DFT results

PBEsol ΔSCF on r2SCAN+rVV10 geometries predicts that a C atom (bonded to 3 H and 2 Al) of intact adsorbed Al2Me6 on α-cristobalite SiO2(101) surface with 4.9 single silanol groups per nm² (areal coverage of 0.61 per square nanometer) (remark: not checked against measurements; partly dissociated, with a bond stretched by over 18%) has a core-level C 1s binding-energy shift (relative to C bonded to 3 H and 2 Al in gaseous Al2Me6) of -0.81 eV.